DFT results

Compound  Case  Functional  Remark  Decadic logarithm of the reactive sticking coefficient at 300 °C in the absence of blocking by the layer
HCOOH* dissociation into CHOH* + O* on the Ru(10-15) surface at an acac coverage of 1.8 nm⁻²  1.69 nm² cell, acac: acetylacetonate  harmonic transition-state theory on r2SCAN+rVV10//rev-vdW-DF2  the same calculation in rev-vdW-DF2 missed its lab check on clean surfaces' barriers; the barrier may be far too high, as the path may not begin at the reactant's lowest pose; the barrier may be too low, as DFT didn't follow the whole path; any barrier to entering the layer is left out  0.0
elementary step CH$_3$OH* → CH$_2$OH* + H* over Mo(321) in the presence of 1.2 adsorbed PhEt molecules per nm²  1.67 nm² cell, PhEt: ethylbenzene  harmonic transition-state theory on r2SCAN+rVV10//rev-vdW-DF2  the same calculation in rev-vdW-DF2 missed its lab check on clean surfaces' barriers; any barrier to entering the layer is left out  -0.2
reaction HI* → H* + I* on Rh(111) precovered with 1.9 acac per nm²  1.57 nm² cell, acac: acetylacetonate  harmonic transition-state theory on optB88-vdW//rev-vdW-DF2  the same calculation in rev-vdW-DF2 missed its lab check on clean surfaces' barriers; any barrier to entering the layer is left out; the saddle is mainly another motion than the bond's breaking  0.0
reaction Ir(cod)(Cp)* → Ir(cod)* + (Cp)* on Ir(111) precovered with 1.2 (Cp) per nm²  1.61 nm² cell, cod: 1,5-cyclooctadiene  harmonic transition-state theory on r2SCAN+rVV10//rev-vdW-DF2  the same calculation in rev-vdW-DF2 missed its lab check on clean surfaces' barriers; any barrier to entering the layer is left out; DFT didn't follow the whole path; may be too fast, as any rise to the separated fragments isn't counted  -3.6
H loss from SiH$_2$I$_2$* to give SiHI$_2$* and H* on the Si-terminated (110) facet of Mo$_3$Si already carrying 8.9 Cl adatoms per nm²  slab area 1.35 × 10⁻¹⁴ cm² per cell  harmonic transition-state theory on RPBE//rev-vdW-DF2  the barrier may be too high, as the path starts above the reactants' lowest state; the surface itself rearranges; the layer rearranges into a higher form than its reference, and a lower one may exist  -40.8